Simulation summary

crystal, symmetry, method, energy separation of the spin-split valence bands [meV], valence-band spin-splitting constant [eV Å], spin splitting ΔCB [meV], spin-splitting strength α in the conduction band [eV Å]
orthorhombic IrS2 (iridium(IV) sulfide), #62, r²SCAN with spin–orbit coupling, 0.00, 0.00, 0.00, 0.00
monoclinic GaBaLiAs2, #12, r²SCAN with spin–orbit coupling, 0.00, 0.00, 0.00, 0.00
Rb3LuF6, C2/m, r²SCAN with spin–orbit coupling, 0.00, 0.00, 0.00, 0.00
monoclinic SnPb2Cl8, #12, r²SCAN with spin–orbit coupling, 0.00, 0.00, 0.00, 0.00